DFT results

Compound & Space group & Functional & Hole mass (harmonic mean over directions) [m_e] & Shear modulus (Hill average) [GPa] & Young's modulus (Hill average) [GPa] & Elastic constant C11 [GPa] & Elastic constant C12 [GPa] \\
\hline
ScYN2 & P4/mmm & r2SCAN & 0.363 & 142.7 & 340.9 & 376.7 & 83.92 \\